orthorhombic Co5 Nb1 Pt1 Ti1 (space group Pmm2)
functional: hybrid DFT (HSE06)
enthalpy of formation: 0.0 eV atom⁻¹

orthorhombic Ge1 O1 Sr3 (space group Pnma), at 6 GPa
functional: SG4
reflectivity at 589 nm: 43.49 %
refractive index n (λ = 589 nm): 3.736
refractive index n (λ = 193 nm): 1.208
extinction coefficient at 193 nm: 1.247